We ran PBEsol on HSE06 geometries on a Be_Si-Al_Si pair in 4H-carborundum (4H polytype, charge 0, spin 1/2, on the hexagonal site of Si and the quasi-cubic site of Si, about Cs symmetry, nucleus: Si with 4 C at 1.87 to 1.90 Å, 1.87 Å from the atom with the most spin, mean of 2 alike, the higher in isotropic coupling's size of 2 such) (remark: the ground state is unsure; a mean over unlike nuclei or directions; may be spin-contaminated; the isotropic part lacks core polarization) and found that its isotropic ²⁹Si hyperfine coupling a is 8.58 MHz and its axial ²⁹Si hyperfine coupling b (A∥ = a + 2b) is 0.12 MHz.